DFT results

r2SCAN+rVV10 gives the reaction Si-CH3 + H2O → Si-OH + CH4 of one molecule with one Si-CH3 bond in amorphous hydrogenated silicon carbonitride (a-SiCN:H) containing 39 at.% hydrogen (Si36N22C28H54 model) (pre-reaction complex at one 1.87 Å Si–C bond chosen for a low-energy transition state, attacked Si bonded to 2 N and 2 C, leaving C bonded to 3 H and 1 Si at 109°, 110° and 114° to that bond) (remark: the glass is a bond-switching model) a distance from the attacked Si to the leaving C of 1.86 Å, a distance from the attacked Si to the molecule's O of 4.70 Å, a distance from the molecule's O to the transferred H of 0.99 Å and a distance from the leaving C to the transferred H of 3.89 Å.
r2SCAN+rVV10 gives the reaction Si-C + NH3 → Si-NH2 + H-C of one molecule with one Si-C bond in amorphous Si42C10O64 cell representing H-free SiOC with 9 at.% C (at one 1.94 Å bond picked for a low transition state, with the attacked Si bonded to 3 O and 1 C, and the leaving C to 4 Si at angles of 106°, 110° and 114° to the bond, in the product) (remark: the glass is a bond-switching model) a distance from the attacked Si to the leaving C of 3.28 Å, a distance from the attacked Si to the molecule's N of 1.69 Å, a distance from the molecule's N to the transferred H of 2.53 Å and a distance from the leaving C to the transferred H of 1.09 Å.
r2SCAN+rVV10 predicts that the reaction Si-CH3 + HCl → Si-Cl + CH4 of one molecule with one Si-CH3 bond in methylated silica glass (SiCOH) with three Si atoms for every two methyl groups (simulation cell Si27C18O45H54) (initial state with the molecule beside one typical 1.84 Å bond, which joins the target Si (neighbors: 3 O, 1 C) to the leaving C (neighbors: 3 H, 1 Si, angles to this bond 111°, 111° and 111°)) (remark: the glass is a bond-switching model) has a distance from the attacked Si to the leaving C of 1.84 Å, a distance from the attacked Si to the molecule's Cl of 5.21 Å, a distance from the molecule's Cl to the transferred H of 1.30 Å and a distance from the leaving C to the transferred H of 3.19 Å.
r2SCAN+rVV10 gives the reaction Si-C + HF → Si-F + H-C of one molecule with one Si-C bond in organosilicate glass (SiCOH) with CH2 as a quarter of its bridges (modelled as Si32C16O48H32) (at one 1.86 Å bond picked for a low transition state, with the attacked Si bonded to 2 O and 2 C, and the leaving C to 2 H and 2 Si at angles of 105°, 106° and 126° to the bond, in the product) (remark: the glass is a bond-switching model) a distance from the attacked Si to the leaving C of 3.40 Å, a distance from the attacked Si to the molecule's F of 1.60 Å, a distance from the molecule's F to the transferred H of 2.37 Å and a distance from the leaving C to the transferred H of 1.09 Å.
r2SCAN+rVV10 predicts that the reaction Si-C + HF → Si-F + H-C of one molecule with one Si-C bond in hydrogenated amorphous silicon carbide (SiC:H) with 42% H (modelled as Si40C44H60) (at one 1.89 Å bond picked as typical, with the attacked Si bonded to 4 C, and the leaving C to 2 H and 2 Si at angles of 105°, 107° and 115° to the bond, in the product) (remark: the glass is a bond-switching model) has a distance from the attacked Si to the leaving C of 3.87 Å, a distance from the attacked Si to the molecule's F of 1.64 Å, a distance from the molecule's F to the transferred H of 3.46 Å and a distance from the leaving C to the transferred H of 1.10 Å.
r2SCAN+rVV10 predicts that the reaction Si-C + H2O → Si-OH + H-C of one molecule with one Si-C bond in H-containing amorphous SiBCN (8 at.% H, simulated as Si28B24N54C8H10) (pre-reaction complex at one 1.93 Å Si–C bond chosen for a low-energy transition state, attacked Si bonded to 3 N and 1 C, leaving C bonded to 2 B and 2 Si at 95°, 112° and 129° to that bond) (remark: the glass is a bond-switching model) has a distance from the attacked Si to the leaving C of 2.02 Å, a distance from the attacked Si to the molecule's O of 1.99 Å, a distance from the molecule's O to the transferred H of 1.00 Å and a distance from the leaving C to the transferred H of 2.70 Å.
r2SCAN+rVV10 gives the reaction Si-CH3 + H2O → Si-OH + CH4 of one molecule with one Si-CH3 bond in organosilicate glass (SiCOH) with one methyl group to each Si (modelled as Si22C22O33H66) (at one 1.85 Å bond picked for a low transition state, with the attacked Si bonded to 2 O and 2 C, and the leaving C to 3 H and 1 Si at angles of 111°, 111° and 113° to the bond, with the molecule beside it, before it reacts) (remark: the glass is a bond-switching model) a distance from the attacked Si to the leaving C of 1.85 Å, a distance from the attacked Si to the molecule's O of 4.74 Å, a distance from the molecule's O to the transferred H of 0.97 Å and a distance from the leaving C to the transferred H of 3.83 Å.
r2SCAN+rVV10 predicts that the reaction Si-C + H2 → Si-H + H-C of one molecule with one Si-C bond in H-containing amorphous SiOCN (11 at.% H, simulated as Si40O40N18C10H14) (at one 1.98 Å bond picked for a low transition state, with the attacked Si bonded to 2 O, 1 N and 1 C, and the leaving C to 2 H and 2 Si at angles of 97°, 109° and 140° to the bond, with the molecule beside it, before it reacts) (remark: the glass is a bond-switching model) has a distance from the attacked Si to the leaving C of 1.98 Å, a distance from the attacked Si to the molecule's attacking H of 5.55 Å, a distance from the molecule's attacking H to the transferred H of 0.75 Å and a distance from the leaving C to the transferred H of 5.08 Å.